Calculated properties

intermetallic TaWAu, slab model of the (100) surface, about 8 Å thick, with Pt for the outermost Au | PBEsol | calculated band gap E$_g$ 0.0 eV
In$_4$AsPSb$_2$ (I$\bar{4}$, no. 82) | r2SCAN | calculated band gap E$_g$ 0.2 eV
CaMg$_2$SbAs (P3m1, no. 156) | HSE06 | calculated band gap E$_g$ 1.6 eV
MgGa$_2$GeN$_4$ (I$\bar{4}$2m, no. 121) | mBEEF | calculated band gap E$_g$ 2.6 eV
intermetallic Rh$_5$CoAl$_4$ (1 1 0) surface (P4/mmm, no. 123), 4.2 Å film | PBEsol | calculated band gap E$_g$ 0.0 eV
intermetallic YbPdPb (P$\bar{6}$2m, no. 189) | r2SCAN | calculated band gap E$_g$ 0.0 eV
o-thulium manganite | PBEsol | calculated band gap E$_g$ 0.0 eV
intermetallic Hf$_4$Mn$_2$Fe$_3$Co$_3$ (P$\bar{1}$, no. 2) | HSE06 | calculated band gap E$_g$ 0.0 eV
intermetallic InSnBi, slab model of the (100) surface, about 9 Å thick, with Tl for the outermost In | r2SCAN | calculated band gap E$_g$ 0.0 eV
ordered GaP$_{0.5}$Sb$_{0.5}$ (1 1 0) surface (I$\bar{4}$2d, no. 122), 16.3 Å film | HSE06 | calculated band gap E$_g$ 1.4 eV
lithium cadmium gallium selenide LiCd$_2$GaSe$_4$ (I$\bar{4}$2m, no. 121) | DD-PBE0 | calculated band gap E$_g$ 2.3 eV
intermetallic NiCuAl$_3$ (11$\bar{2}$0) surface (R3m, no. 160), 6.9 Å film | r2SCAN | calculated band gap E$_g$ 0.0 eV
scandium silver germanide ScAgGe (P$\bar{6}$m2, no. 187) | HSE06 | calculated band gap E$_g$ 0.0 eV
Sc2SbS (R-3m), (11-20) surface, 9.5 Å film | HSEsol+SOC | calculated band gap E$_g$ 0.0 eV
intermetallic TiNbAl (11$\bar{2}$0) surface (P6$_3$/mmc, no. 194), 9.2 Å film | SCAN+rVV10 | calculated band gap E$_g$ 0.0 eV
Sc9Bi3C2N (P-3m1) | HSE06 | calculated band gap E$_g$ 0.0 eV